{"compound": "fluorinated m-HfO2(-111) slab with 18.3 F atoms per nm² of surface", "system": "surface Hf atom (bonded to 3 O and 3 F, and to Cl of the adsorbate; 2.1 Å below the adsorbate-free surface's top heavy atom) beside intact adsorbed TiCl4, coverage 0.76 per nm²", "method": "HSE06 ΔSCF on r2SCAN+rVV10 geometries", "remark": "its lab check passed, but had no case like this; the surface is metastable, as it has a lower form; partly dissociated, with a bond stretched by over 18%; its calibration, in a metal, may not carry over; a bond of the surface opens; less sure for a transition metal in a compound", "Hf 4f7/2 BE (vs. E_vac of the adsorbate-free surface, one-point calibration to experiment) [eV]": 24.73}